formula; space group; case; functional; remark; energy of substitution [eV]
SrCu2O3; Cmmm, orthorhombic; Se_O (6-fold site), 1 in 18; optPBE-vdW; doubtful: it includes the strain energy of another functional's geometry; 3.9
Ca3Sn2O7; Cmc21, orthorhombic; S_O (next to 2 Ca and 2 Sn), 1 in 14; DFT-HSE06; -; 3.3
PtPd3; P-6m2, hexagonal; Cu_Pt, 1 in 9; DFT-HSE06; doubtful: it includes the strain energy of another functional's geometry; -0.4
LaCu2SnSb; Cmme, orthorhombic; Pd_Cu (5-fold site), 1 in 12; r2SCAN+SOC; doubtful: it includes the strain energy of another functional's geometry; -1.0
ZnCrNiO4; Imma, orthorhombic; F_O (next to 1 Cr, 2 Ni and 1 Zn), 1 in 16; r2SCAN+rVV10; doubtful: it includes the strain energy of another functional's geometry; -1.3
RbK3Cu2As2; Pm, monoclinic; Zn_Cu, 1 in 8; DFT-HSE06; doubtful: it includes the strain energy of another functional's geometry; 0.9
GeSi15; R3, rhombohedral; P_Si (site 5 of 7), 1 in 30; r2SCAN-L; doubtful: it includes the strain energy of another functional's geometry; 0.0
BiSb5Te9; P3m1, trigonal; Sn_Bi, 1 in 4; r2SCAN+D3(BJ); -; 0.2